Computed values

crystal; system; theory; remark; result
V_Ga near the a-Al2O3/a-InGaZnO4 interface; at a depth of 2.2 Å in amorphous InGaZnO4 from interface 1; HSE06; "one site in one model; a metastable level; an unsure charge correction; this method missed its lab check"; thermodynamic charge-state transition energy (-2/-3) measured from the valence band top of amorphous InGaZnO4 1.53 eV
a Si vacancy near the interface of amorphous SiO2 on amorphous InGaZnO4; 1.8 Å into the amorphous SiO2 from interface 1; TASK; "one site in one model; a metastable level in HSE06; the defect moves or rebonds away from this site; includes a wider rearrangement of the stack; an unsure charge correction; the same calculation in HSE06 missed its lab check"; "thermodynamic charge-state transition energy (-2/-3) measured from the valence band top of amorphous InGaZnO4 1.85 eV; thermodynamic charge-state transition energy (-3/-4) measured from the valence band top of amorphous InGaZnO4 0.47 eV"
O interstitial near the amorphous HfO2/amorphous InGaZnO4 interface; position 0.0 Å into a-HfO2 from interface 1, 2 O nearest neighbours at charge +2, 1 Ga + 1 Hf + 1 Zn nearest neighbours at charge -2; HISS; "one site in one model; one charge is only metastable; includes a wider rearrangement of the stack; the defect moves or rebonds away from this site; the same calculation in HSE06 missed its lab check"; thermodynamic charge-state transition energy (0/-1) measured from the valence band top of amorphous InGaZnO4 3.83 eV